DFT results

[HSE06] V3SiC [Cmcm], (110) surface, 11.5 Å film: density of states within about 0.2 eV of the Fermi level = 0.453 states/eV per atom
[optPBE-vdW] Ti₂NiAl [I4/mmm]: density of states within about 0.2 eV of the Fermi level = 1.149 states/eV per atom
[r2SCAN+SOC] SrMg₂Ag₄ (100) surface [I4/mmm], 14.3 Å thick layer: density of states within about 0.2 eV of the Fermi level = 0.428 states/eV per atom
[HSE06] La₂CuAl₆Si₄ (101̄1) surface [R3̄m], 7.2 Å thick layer: density of states within about 0.2 eV of the Fermi level = 0.239 states/eV per atom
[HSE06] TiAgIn (112̄0) surface [P6₃/mmc], 4.6 Å thick layer: density of states within about 0.2 eV of the Fermi level = 0.709 states/eV per atom
[r²SCAN] Co₂Ni₃As₂, (010) thin film, ca. 11 Å thick, in the ordered crystal's own setting, outermost Co sites occupied by Mn: density of states within about 0.2 eV of the Fermi level = 0.592 states/eV per atom, spin polarisation near the Fermi level = -8.57 %, largest spin moment on one atom = 3.995 μB
[rev-vdW-DF2] ScTaGa (100) surface [P4/nmm], 9.7 Å thick layer: density of states within about 0.2 eV of the Fermi level = 0.930 states/eV per atom
[PBEsol] Sc4NbCo5 [P4/mmm], (101) surface, 12.1 Å film: density of states within about 0.2 eV of the Fermi level = 0.799 states/eV per atom, spin polarisation near the Fermi level = 15.91 %, largest spin moment on one atom = 0.942 μB